DFT results

* BeMn₂O₃ in Imm2, no. 44: PET-OMat-S (machine-learned potential) (remark: not the ground state) bulk modulus K 122 GPa
* Ca2AlIn3O8 in Pm: MACE-MPA-0 (machine-learned potential) bulk modulus K 114 GPa
* MgAg₂SiS₄ in I4̄, no. 82: HSE06 bulk modulus K 59 GPa
* Hf₅Zn in P6̄2m, no. 189: r2SCAN bulk modulus K 107 GPa
* WPt₂In in P4/mmm, no. 123: PET-MAD-S 1.6 (machine-learned potential) bulk modulus K 180 GPa
* SrAgO₂ in P4/mmm, no. 123: r2SCAN bulk modulus K 106 GPa
* La₂RuAlO₆ in R3̄, no. 148: PBEsol bulk modulus K 200 GPa
* TaCuAl₄ in P4/mmm, no. 123: MACE-MPA-0 (machine-learned potential) bulk modulus K 113 GPa
* Ti₆In₂CN in Fm3̄m, no. 225: PBEsol bulk modulus K 164 GPa
* CaAuB in P6̄m2, no. 187: N12 bulk modulus K 86 GPa
* YRuAl in P6̄m2, no. 187: PET-OMAD-S (machine-learned potential) bulk modulus K 105 GPa
* CaBi2S4 in R-3m: rVV10 bulk modulus K 41 GPa
* RuPdGaAl in F4̄3m, no. 216: PBEsol bulk modulus K 199 GPa
* CaSnTe₂ in P4/mmm, no. 123: PET-MAD-S 1.6 (machine-learned potential) bulk modulus K 42 GPa
* ScZrP in P4/nmm, no. 129: PBEsol bulk modulus K 113 GPa
* Pt₂NiAl₃ in R3m, no. 160: PBEsol bulk modulus K 146 GPa
* Cu₃NbS₃Se in R3m, no. 160: PET-MAD-S 1.6 (machine-learned potential) bulk modulus K 39 GPa
* K₃AgCl₄ in Cmmm, no. 65: MACE-MPA-0 (machine-learned potential) (remark: doubtful: it relaxed to a cell whose proportions differ from the given one's by over 8%) bulk modulus K 14 GPa
* Y4AuZn2Al in R-3m: PET-OMat-S (machine-learned potential) bulk modulus K 64 GPa
* AlNbO₄ in F4̄3m, no. 216: BLYP bulk modulus K 89 GPa
* ZnRuAs in P4/nmm: HSEsol bulk modulus K 158 GPa
* Ba6Bi3IBr2 in C2/m: PBEsol bulk modulus K 21 GPa
* ScAgPtZn in F-43m: PET-OMat-S (machine-learned potential) bulk modulus K 114 GPa
* BaYAu₂ in P4/mmm, no. 123: PET-OMat-S (machine-learned potential) bulk modulus K 49 GPa
* Pb₃Mg₂S₅ in R3̄m, no. 166: PET-OMAD-S (machine-learned potential) bulk modulus K 62 GPa
* Li₅BiF₈ in C2/m, no. 12: SevenNet-0 (machine-learned potential) bulk modulus K 40 GPa
* Nb₃Zn₂In in P4/mmm, no. 123: PBEsol bulk modulus K 155 GPa
* Al3GaGeO8 in Cm: PBEsol bulk modulus K 177 GPa
* ordered Mg₀.₅Hg₀.₅S in P4̄m2, no. 115: PBEsol bulk modulus K 58 GPa
* KAgAlF₆ in C2, no. 5: SevenNet-l3i5 (machine-learned potential) (remark: doubtful) bulk modulus K 31 GPa
* Al₆N₂P₃As in P3m1, no. 156: PBEsol bulk modulus K 98 GPa
* LiFe₂Si in Fm3̄m, no. 225: MACE-MPA-0 (machine-learned potential) bulk modulus K 130 GPa